Computed values

Q: What does HSE06 give for a neutral O vacancy in KBa2O6I (space group R-3) (30-atom cell)?
A: The computed widest gap near the Fermi level is 3.524 eV and the computed gap between filled and empty levels is 3.524 eV.

Q: What does rMS-RPBEl give for orthorhombic O3 Se1 Zn1 (space group Pnma)?
A: The computed widest gap near the Fermi level is 3.912 eV and the computed gap between filled and empty levels is 3.912 eV.

Task: estimate the HISS result for a bismuth dopant on a tungsten site (4-fold site) in monoclinic La2 O12 W3 (space group C2/c) (sublattice concentration 1/6).
Answer: computed widest gap near the Fermi level 3.109 eV, computed gap between filled and empty levels 0.000 eV, net spin moment of the cell 1 μB and largest spin moment on one atom 0.252 μB

Q: What does optB88-vdW give for a silver dopant on a magnesium site (site 1 of 2) in orthorhombic Mg3 Mo1 N4 (space group Pmn21) (sublattice concentration 1/12)?
A: The computed widest gap near the Fermi level is 2.330 eV and the computed gap between filled and empty levels is 0.073 eV.

Q: What does HLE17 give for rhombohedral Al1 Co1 La2 O6 (space group R-3) (remark: doubtful: the cells may be in different spin or electronic states, so their differences needn't come from the stated change)?
A: The computed widest gap near the Fermi level is 1.569 eV.

Q: What does r²SCAN give for a silicon dopant on an aluminum site in monoclinic Al1 Ga1 N4 Sc2 (space group Cm) (sublattice concentration 1/4)?
A: The computed widest gap near the Fermi level is 1.931 eV and the computed gap between filled and empty levels is 0.147 eV.

Q: What does TM give for monoclinic As3 Ga1 In5 P3 (space group Pm)?
A: The computed widest gap near the Fermi level is 0.264 eV and the computed gap between filled and empty levels is 0.264 eV.

Q: What does LDA give for monoclinic Ga2 In1 O6 Sc1 (space group Cm)?
A: The computed widest gap near the Fermi level is 1.982 eV and the computed gap between filled and empty levels is 1.982 eV.